monoclinic Cd3 Hg1 S8 Zn4 [No. 6], neutral mercury antisite on the zinc site (site 3 of 4), 32-atom cell, μi = μi(pure element) / r2SCAN / E_form: 1.4 eV
MgInBi [Pnma], neutral In-on-Bi antisite, 24-atom cell, from the pure elements / PBEsol / E_form: 0.5 eV
orthorhombic S1 Te3 Zn4 [No. 38], neutral tellurium antisite on the zinc site (next to 1 S and 3 Te), 32-atom cell, μi = μi(pure element) / PBEsol+D3 (remark: doubtful: it includes the strain energy of another functional's geometry) / E_form: 2.0 eV
YZr2Co9 [R3m], neutral Zr vacancy (16-fold site), 36-atom cell, from the pure elements / r2SCAN (remark: doubtful) / E_form: 1.5 eV
tetragonal Ga3 In1 P2 Sb2 [No. 115], neutral indium antisite on the gallium site (next to 4 Sb), 32-atom cell, μi = μi(pure element) / HSE06 (remark: doubtful: it includes the strain energy of another functional's geometry) / E_form: 0.4 eV
Al4NP2As [Pmm2], neutral P vacancy (site 2 of 2), 32-atom cell, from the pure elements / PET-OMat-S (machine-learned potential) / E_form: 3.2 eV
Pt2Se3Te [P1], neutral Pt-on-Te antisite (site 2 of 2), 36-atom cell, from the pure elements / rVV10 / E_form: 0.9 eV
monoclinic Al3 N2 P1 [No. 8], neutral vacancy on the phosphorus sublattice (site 1 of 2), 36-atom cell, μi = μi(pure element) / PBEsol / E_form: 1.6 eV
tetragonal Li2 Mg1 O4 Ti1 [No. 119], neutral lithium self-interstitial, 40-atom cell, μi = μi(pure element) / MACE-MPA-0 (machine-learned potential) / E_form: -0.1 eV
hexagonal Al3 Cu1 Ni1 Pd1 Zr3 [No. 174], neutral nickel antisite on the zirconium site, 27-atom cell, μi = μi(pure element) / HSE06 (remark: doubtful: it includes the strain energy of another functional's geometry) / E_form: 2.2 eV
tetragonal Al3 Fe1 Ir4 [No. 123], neutral vacancy on the aluminum sublattice (site 3 of 3), 32-atom cell, μi = μi(pure element) / rVV10 (remark: doubtful: it includes the strain energy of another functional's geometry) / E_form: 1.6 eV
orthorhombic In2 Mg5 Sr1 [No. 71], neutral indium antisite on the magnesium site (9-fold site), 24-atom cell, μi = μi(pure element) / mBEEF (remark: doubtful: it includes the strain energy of another functional's geometry) / E_form: -0.3 eV
Sc3FeC3 [Cmcm], neutral Fe vacancy, 28-atom cell, from the pure elements / SevenNet-l3i5 (machine-learned potential) / E_form: 4.8 eV
trigonal Pb6 S3 Se2 Te1 [No. 164], neutral selenium antisite on the sulfur site (site 2 of 2), 36-atom cell, μi = μi(pure element) / r2SCAN / E_form: 0.0 eV
monoclinic La1 N3 Ta1 Zr1 [No. 11], neutral vacancy on the lanthanum sublattice, 24-atom cell, μi = μi(pure element) / HSE06 (remark: doubtful: it includes the strain energy of another functional's geometry) / E_form: 3.8 eV
Ba2Pd4ZnAs3 [P-4m2], neutral As-on-Pd antisite (site 1 of 3), 30-atom cell, from the pure elements / SevenNet-0 (machine-learned potential) / E_form: 0.8 eV